Calculated properties

La2Ge2S3OCl2 (space group Pm) / HSE06 / mean atomic volume: 29 Å3/atom
SiC (space group Pnnm), at 3 GPa / r2SCAN / a: 5.068 Å / unit cell dimension b: 5.526 Å / unit-cell parameter c: 3.057 Å / density: 3.111 g/cc / mean nearest-neighbour distance: 1.746 Å / minimum first-shell coordination distance d_min of C: 1.604 Å; vs measured: SiC (trigonal) at ambient pressure: density = 3217 kg/m³ (293 K)
TaZnSi2 (space group P4/mmm), lattice fixed to that of TaZnAl2 / rev-vdW-DF2 (remark: doubtful) / average Fermi velocity: 5.193 10⁵ m/s
NaLiPbGeS4 (space group I-4) / HSE06 (remark: doubtful: the cell and its end members may not have kept one structure) / excess enthalpy over a mechanical mixture of I-42m Li2PbGeS4 and I-42m Na2PbGeS4: 0.758 meV/atom